First-principles data

Compound & Space group & System & Theory & Remark & Result \\
\hline
Ag6CoCu5 & Immm, orthorhombic & - & PBEsol & - & net moment 0.1 μB/atom \\
Cs2O6RbRh & Fm-3m, cubic & +1% biaxial strain parallel to (001) & r²SCAN-L & doubtful: the average over energy may be far from the value at the Fermi level itself, and can even change the other way & density of states within about 0.2 eV of the Fermi level 1.478 states/eV per atom \\